Simulation summary

PBEsol gives α-MgH2 a total-energy difference E − E_Pbcn of 2.10 meV per atom.
SevenNet-l3i5 (machine-learned potential) predicts that monoclinic ZrO2 [P21/c] has a total-energy difference E − E_Pbcn of -54.99 meV per atom.
rSCAN predicts that rutile GeO2 [P42/mnm] (remark: doubtful: it includes the strain energy of another functional's geometry) has a total-energy difference E − E_Pbcn of -35.96 meV per atom.
SevenNet-0 (machine-learned potential) gives akimotoite (MgSiO3) a total-energy difference E − E_Pbcn of 117.1 meV per atom.